Calculated properties

We ran HSE06 on r2SCAN geometries on an O atom (bonded to 3 In and 1 Zn; to 2 In and 1 Zn without the defect; 3.09 Å from the defect) at interstitial H (charge -1; as H on metal; nearest metals In at 1.8 Å, Ga at 2.8 Å, In at 3.1 Å, In at 3.1 Å and Zn at 3.2 Å) in amorphous InGaZnO4 of low density (4.75 g/cm³) (remark: such values missed their lab check; a learned potential made the glass; usually not the lowest form at this charge) and found that its nuclear quadrupole coupling constant C_Q of ¹⁷O is 2.52 MHz.